Computed values

Within r2SCAN+rVV10, wurtzite-derived orthorhombic ZnSnN2 (Pna21) is found to have a volume of 13 Å³/atom. Ti3SiN (Cmcm) was studied in r2SCAN, where its volume equals 13 Å³/atom.